First-principles data

We ran PET-OMAD-S (machine-learned potential) on RhPt [P4/mmm] and found that its average volume per atom is 14 A^3/atom.

When zinc-blende cadmium(II) telluride (-3% [111] uniaxial strain) is calculated with GGA-PBEsol (remark: doubtful), the lattice contribution to the c-axis thermal conductivity at 300 K is 5.796 W/mK. Experiment gives unstrained CdTe (F-43m) a thermal conductivity of 6.3 W/(m K).

When ZrSiC₂ [R3m] (under 5 GPa) is calculated with PBE0@PBE, the calculated minimum direct energy gap is 2.442 eV.

When HfZr₂CN₂ [P3̄m1] is calculated with PW91, the average volume per atom is 12 A^3/atom.